A15 Ta3Sn, substitutional Sb impurity at the Ta site, 1 in 24 | r2SCAN+SOC | ΔE_sub: 1.00 eV
HfTiRu (space group Cmcm, #63) | MACE-MPA-0 (machine-learned potential) | Voigt–Reuss–Hill shear modulus: 54.13 GPa | VRH Young's modulus: 145.7 GPa | highest zone-center phonon frequency of the computed cell: 259.5 1/cm | formation energy referenced to the I4/mmm phases of Hf2Ru and Ti2Ru: 34.13 meV per atom | isotropic Poisson ratio (VRH): 0.345 | isotropic aggregate V_P: 4.625 km/s
PdCuAl2 (space group P4/mmm), neutral Cu-on-Al antisite, 32-atom cell, from the pure elements | MACE-MPA-0 (machine-learned potential) | E_form: 0.27 eV
TiRhAs (space group P31m, #157), neutral Rh-site vacancy, 27-atom cell, from the pure elements | r²SCAN | E_form: 1.30 eV
Sc2VAsO8 (space group I-4m2, #119) | r²SCAN | average electron effective mass: 1.84 m₀
CaAu2Si2(100) surface (space group I4/mmm, #139), 10.8 Å film | HSE (remark: doubtful: it includes the strain energy of another functional's geometry) | surface energy σ: 0.99 J/m^2
MgHfAs2(11-20) surface (space group R-3m, #166), 7.6 Å film | LDA | electron affinity (EA): 4.47 eV
Nb5W3 (space group P4/mmm, #123) | GGA-PBEsol | lowest optical phonon frequency at Γ (imaginary shown as negative): 48.61 1/cm
Sc2AgZn (space group P4/mmm) | r²SCAN | mean density of states in a window of roughly ±0.4 eV centred on E_F: 0.754 states/eV per atom
TiNb3 (space group Fm-3m), (110) surface, 18.4 Å film | rev-vdW-DF2 (remark: doubtful) | mean density of states in a window of roughly ±0.2 eV centred on E_F: 1.736 states/eV per atom
WB, (100) surface slab, about 10 Å thick | r²SCAN | WF: 4.77 eV
CaCu2Al2 (space group P4/nmm) | AM05 | calculated bandgap: 0.00 eV
Ca3Au9Sn2 (space group C2/m, #12), neutral Au-site vacancy (next to 4 Au and 4 Sn), 28-atom cell, from the pure elements | SG4 (remark: doubtful: it includes the strain energy of another functional's geometry) | E_form: 1.00 eV
Pt2Bi3Te (space group P-3, #147), substitutional Pb impurity at the Pt site (next to 6 Bi), 1 in 12 | vdW-DF3-opt1 | mean density of states in a window of roughly ±0.4 eV centred on E_F: 0.476 states/eV per atom
Ir3Ni7 (space group C2/m, #12) | GGA-PBEsol | heat of formation: 0.04 eV/atom
Ga5As3Te3 (space group Pmm2, #25), neutral Ga-site vacancy (next to 3 As and 1 Te), 66-atom cell, from the pure elements | LDA (remark: doubtful: it includes the strain energy of another functional's geometry) | E_form: 2.07 eV
RhCoNi2Ag2 (space group P1, #1) | GGA-PBEsol | magnetic moment per atom: 0.58 μB/atom
MnFeBr4 (space group R-3m, #166) | r2SCAN+rVV10 | spin polarization P close to the Fermi level: -99.99 % | maximum site-projected spin moment: 4.597 Bohr magnetons
Mn2As2O7 (space group C2/m), (110) surface, 15.7 Å film | HSE (remark: not the ground state) | surface energy σ: 0.41 J/m^2
Cd2Sn3ZnO6 (space group Cm) | rVV10 (remark: doubtful: it relaxed to a cell whose proportions differ from the given one's by over 8%) | calculated max. energy gap near E_F: 0.430 eV | calculated occupied-unoccupied gap: 0.000 eV
AlB4N5 (space group I-4, #82), substitutional Hg impurity at the Al site, 1 in 4 | r²SCAN | unit-cell edge length a: 5.994 angstrom | unit cell dimension c: 3.848 angstrom | average of the 4 shortest interatomic distances from the doping site: 2.054 angstrom | change in cell volume per atom: 3.138 %
IrCo2Pt (space group P4/nmm) | HSE | calculated bandgap: 0.00 eV
Ba3SrHf2Se8 (space group Pm) | r²SCAN (remark: doubtful) | hole effective mass m_h* harmonically averaged over directions: 1.353 m₀
TiMo3S7Se (space group Pm, #6), substitutional As impurity at the S site (site 6 of 7), 1 in 28 | MACE-MPA-0 (machine-learned potential) (remark: doubtful: it includes the strain energy of another functional's geometry) | ΔE_sub: 1.61 eV
VCo2Si3 (space group R3m, #160) | GGA-PBEsol | lowest optical phonon frequency at Γ (imaginary shown as negative): 169.1 1/cm
ordered In0.6Ga0.4Sb (space group Cm, #8), neutral O interstitial, 30-atom cell, from the pure elements | SOGGA (remark: doubtful: it includes the strain energy of another functional's geometry) | E_form: -1.59 eV
pyrite-type SiN2, substitutional Cl impurity at the Si site, 1 in 16 | HSE | calculated max. energy gap near E_F: 2.856 eV | calculated occupied-unoccupied gap: 1.060 eV | total magnetic moment per cell: 1 Bohr magnetons | maximum site-projected spin moment: 0.264 Bohr magnetons
Ba2PN3(110) surface (space group Cmcm, #63), 5.5 Å film | GGA-PBEsol | calculated direct band gap: 1.041 eV
YScInAl (space group F-43m, #216), neutral Y-site vacancy, 32-atom cell | r²SCAN | mean density of states in a window of roughly ±0.4 eV centred on E_F: 0.557 states/eV per atom
Bi3PS3 (space group P21/m, #11) | GGA-PBEsol | unit-cell edge length a: 7.975 angstrom | unit cell dimension b: 4.071 angstrom | unit cell dimension c: 11.28 angstrom | density ρ: 6.946 g/cm3 | mean distance to the closest neighbouring atom: 2.697 angstrom | cell angle beta (conventional cell): 99.99 °
NiZn6 (space group Cmcm, #63) | LDA | mean density of states in a window of roughly ±0.4 eV centred on E_F: 0.270 states/eV per atom
YInSe3 (space group P3m1), Te substituting for Se (next to 1 In), 1 in 27 | LDA (remark: doubtful: it includes the strain energy of another functional's geometry) | ΔE_sub: 0.76 eV